A (105) slab of Sb16ScSi7Zn8 in I-4 was studied in DFT (r2SCAN), where its surface energy equals 0.59 J/m2. A (001) slab of BaO6Ta4 in P4/mmm was studied in DFT (r2SCAN), where its surface energy equals 1.20 J/m2. Within DFT (r2SCAN), a (010) slab of Bi3O7Ta in C222_1 is found to have a surface energy of 0.51 J/m2. Within r2SCAN+rVV10, a (110) slab of wurtz-stannite Ag2CdS4Si is found to have a surface energy of 0.41 J/m2. Within DFT (r2SCAN), a (010) slab of GaIr2La2 in Cmce is found to have a surface energy of 0.97 J/m2. Within r2SCAN+rVV10, a (100) slab of AlRb6Sb3 in P2_1/m is found to have a surface energy of 0.31 J/m2. Within DFT-LDA, a (10-10) slab of AlCHfTa in P-6m2 is found to have a surface energy of 2.37 J/m2. The (001) surface of Ba7LuW8O32 in I-4 was studied in DFT (r2SCAN), where its surface energy equals 0.41 J/m2. A (40-1) slab of N2O14S3 in Cc was studied in r2SCAN+rVV10, where its surface energy equals 0.23 J/m2. The (110) surface of SrCa23Ti4O32 in Cmmm was studied in DFT (r2SCAN), where its surface energy equals 0.72 J/m2. Within DFT (r2SCAN), a (100) slab of Al2CaNi3 in Cmmm (no spin) is found to have a surface energy of 1.53 J/m2. A (110) slab of AgBa8N8O16Ta7 in P4mm was studied in DFT (r2SCAN), where its surface energy equals 0.93 J/m2. Within DFT (r2SCAN), a (11-20) slab of Ag24ClF7S8 in R3 (remark: may be polar) is found to have a surface energy of 0.34 J/m2. The (221) surface of Sm5Ir3 in P4/ncc was studied in DFT (r2SCAN) (remark: perhaps lowered by a distortion), where its surface energy equals 1.13 J/m2. Within DFT (r2SCAN), the (20-1) surface of Mn4FeGa in Cm is found to have a surface energy of 1.76 J/m2. The (111) surface of Zr3Ni3Sb4 in I-43d (no spin) was studied in r2SCAN+rVV10 (remark: may be polar), where its surface energy equals 1.71 J/m2. Within r2SCAN+rVV10, a (100) slab of Al2K7Sb5 in P2_1/m is found to have a surface energy of 0.34 J/m2. A (01-12) slab of Cr3FeO8Zn2 in R-3m was studied in DFT (r2SCAN) (remark: may be polar), where its surface energy equals 1.73 J/m2. Within DFT (r2SCAN), a (130) slab of Pd4Sr2Zn5 in Fmmm is found to have a surface energy of 0.97 J/m2. A (102) slab of HfZrO4 (HZO) in P2_1 was studied in DFT (r2SCAN), where its surface energy equals 1.50 J/m2. Within DFT (r2SCAN), a (201) slab of Mo8O32SnZr3 in C2 (remark: perhaps lowered by a distortion) is found to have a surface energy of 0.74 J/m2. A (331) slab of MgRu2Sb in Fm-3m was studied in r2SCAN+rVV10, where its surface energy equals 2.20 J/m2. A (102) slab of Cr2W in I4/mmm was studied in DFT (r2SCAN), where its surface energy equals 3.17 J/m2. A (101) slab of Ni2Ge (dinickel germanide) in Pnma (no spin) was studied in DFT (r2SCAN), where its surface energy equals 1.54 J/m2. Within DFT (r2SCAN), a (110) slab of AlBa2Ge2 in Ibam is found to have a surface energy of 0.47 J/m2. A (010) slab of Mg4SeTe15Zn12 in Cm was studied in DFT (r2SCAN), where its surface energy equals 0.33 J/m2. Within DFT (r2SCAN), the (20-3) surface of CaLa8Sc7O24 in P-1 is found to have a surface energy of 1.08 J/m2. Within DFT (r2SCAN), the (11-20) surface of Ni7B3 in P63mc (no spin) is found to have a surface energy of 2.53 J/m2. Within r2SCAN+rVV10, a (001) slab of Ga15Ge4Sb8Te4W in Cm is found to have a surface energy of 0.65 J/m2. The (11-21) surface of FeNbSe3 in P-31c was studied in r2SCAN+rVV10 (remark: perhaps lowered by a distortion), where its surface energy equals 0.55 J/m2. Within DFT (r2SCAN), a (010) slab of HfPt31S32 in Imm2 is found to have a surface energy of 1.04 J/m2. A (111) slab of Bi7CuNi8Y8 in F-43m (no spin) was studied in DFT (r2SCAN), where its surface energy equals 1.32 J/m2.